Ge2Sb2Te5 (010) (#8) (12.0 Å film) was studied in r²SCAN, where its electron affinity equals 4.05 eV.
The (11-20) surface of Sn2SSe (R-3m) (8.4 Å film) was studied in GGA-PBE, where its surface energy equals 0.13 J/m2.
The (100) face of tantalum vanadium phosphide TaVP2 (#44) (8.1 Å film) was studied in GGA-PBE, where its mean distance to the nearest neighbour equals 2.389 Å, its distance between the film's outermost nuclei equals 6.565 Å and its shortest distance between two atoms equals 2.240 Å.
A sheet of PbO (Pmn21) (1 layer) was studied in r2SCAN+rVV10, where its electron affinity equals 2.21 eV.
Within r²SCAN, Al on the Ga site in D019 Ti3Ga (#194) (1 in 6) is found to have a theoretical gap between filled and empty levels of 0.000 eV.
Within GGA-PBE, neutral Li at an interstitial site in GaAlNAs (#156) (32-atom cell) is found to have a largest shift of a host atom of 0.163 Å.
Within PBE+D3(BJ), Sn5S7Se3 (#8) is found to have a mean electron mass of 0.33 m_e.
Within DFT-LDA, GeSe2 (110) (#122) (12.8 Å film) (remark: doubtful: it includes the strain energy of another functional's geometry) is found to have a surface energy of 0.59 J/m2.
Zn substituting for Ga (site 1 of 5) in Ga5AlPAs5 (Pm) (1 in 10) was studied in revPBE (remark: doubtful: it includes the strain energy of another functional's geometry), where its substitution energy equals 0.72 eV.
Within HSE06+D3(BJ), a 2D form of Sb2Te3 (#166) (1 layer) is found to have an ionization energy of 5.12 eV.
CoPtCu (P3m1) was studied in MACE-MPA-0 (machine-learned potential), where its elastic constant C44 equals 58.55 GPa, its Poisson's ratio (Hill average) equals 0.324, its longitudinal speed of sound in a polycrystal equals 4.610 km/s, its transverse speed of sound in a polycrystal equals 2.353 km/s and its elastic Debye temperature equals 331.7 K.
the Mn-Fe-Sn compound Mn2FeSn (#40) was studied in SevenNet-l3i5 (machine-learned potential), where its lowest optical phonon at the zone centre (negative if imaginary) equals 79.91 cm⁻¹.
A sheet of Mo3S4Se2 (Cm) (1 layer) was studied in PBE+D3(BJ), where its hole mass (harmonic mean over directions) equals 0.636 m_e.
Within GGA-PBE, Al substituting for Pb in Pb2ZrTiO6 (I4mm) (1 in 8) is found to have a lattice constant a of 5.725 Å, a lattice constant c of 8.612 Å, a mean distance from the doped site to its 4 nearest neighbours of 1.826 Å and a change in volume per atom of -1.005 %.
Within GGA-PBEsol, Ge substituting for P (site 3 of 3) in Ga4Al2P3As3 (P3m1) (1 in 9) (remark: doubtful) is found to have a net spin moment of the cell of 0.194 μB and a largest spin moment on one atom of 0.023 μB.
Within GGA-PBE, the barium strontium zirconium oxide BaSr2Zr3O9 (#164) is found to have an energy of formation of -3.28 eV/atom.